Simulation summary

NbFeIrAl (No. 216), (110) surface, 4.3 Å thick / GGA-PBEsol / density of states within about 0.2 eV of the Fermi energy: 0.683 states/eV per atom / largest local spin magnetic moment μ_spin: 0.000 μB
ScZrZn2 (Cmcm), (010) surface, 9.3 Å film / LDA / density of states within about 0.2 eV of the Fermi energy: 1.095 states/eV per atom
Sc2RuPd (P4/mmm) / OFR2 / density of states within about 0.2 eV of the Fermi energy: 0.296 states/eV per atom / average Fermi velocity: 5.131 10⁵ m/s
Ti5Sb3, (101) thin film, approx. thickness 7 Å, Hf instead of the outermost Ti / GGA-PBEsol / density of states within about 0.2 eV of the Fermi energy: 1.052 states/eV per atom